First-principles data

We ran rev-vdW-DF2//r2SCAN+rVV10 on the reaction Si2H6(g) + H* → SiH3* + SiH4(g) (exchange with a surface group; the molecule's Si atom gives one of its own H atoms to the leaving group, and takes the surface's) at a surface Si atom on H-passivated Si0.75Ge0.25(001)-(2×1) strained to the Si lattice constant (−1.0%) (surface supercell of 2.36 nm²) (remark: not checked against measurements; one random arrangement of the alloy) and found that its E_a from the adsorbed state is 1.77 eV, its transition state energy with respect to the isolated reactants is 1.41 eV, its E_a,rev (from adsorbed products) is 1.89 eV and its overall activation energy, largest rise from any state to a later one, with desorption included is 1.77 eV.